Computed values

alpha-quartz SiO2 (No. 154), Sc_Si center, charge 0, spin 1/2, about C1 symmetry, nucleus: Si with 4 O at 1.59 to 1.67 Å, 1.67 Å from the atom with the most spin by DD-PBE0 on HSE06 geometries (remark: HSE06, which gave the structure, may spread the hole too far) => local spin population from Voronoi analysis -0.009 electrons
pristine RuAl(110), surface Ru atom (bonded to 6 Al and 4 Ru, and to Cl and Al of the adsorbate; 0.1 Å above the adsorbate-free surface's top heavy atom; one of 2 alike) beside intact adsorbed AlCl3, adsorbed at a surface density of 1.00 × 10¹⁴ per cm² by r²SCAN on r²SCAN+rVV10 geometries (remark: at best metastable, as a reacted form is lower) => ground-state Bader charge of Ru -1.80 e, net Bader charge of the core-ionized ruthenium atom, core-hole charge included -1.55 e
Ge(100) (2×1) reconstructed surface with every dimer atom capped by one H, inhibitor layer of (dimethylamino)trimethylsilane (bound by SiMe3(NMe2) + H* → SiC3H9* + C2H7N), A = 1.28 nm² per cell by optB88-vdW//r²SCAN+rVV10 (remark: r2SCAN+rVV10 missed its lab check on layers' densities and losses; this layer may not form) => reaction energy per added molecule from 0 to 0.8 per nm² -0.19 eV, reaction energy per added molecule from 0.8 to 1.6 per nm² -0.26 eV, reaction energy per added molecule from 1.6 to 2.3 per nm² 0.10 eV
reaction SiH2SiH2* → 2 SiH2* on Si-terminated C49-TiSi2(021) (axes a < c < b) by harmonic transition-state theory on rev-vdW-DF2 (remark: this method missed its lab check on barriers; the saddle has no imaginary mode on a rigid slab; an earlier saddle may be higher) => 200 °C forward rate constant, log10(k/s⁻¹) 6.1, 300 °C forward rate constant, log10(k/s⁻¹) 7.3, 400 °C forward rate constant, log10(k/s⁻¹) 8.2, log10 of the reverse rate coefficient in s⁻¹ per surface site at 300 °C, for unit coverages of the reacting species 11.3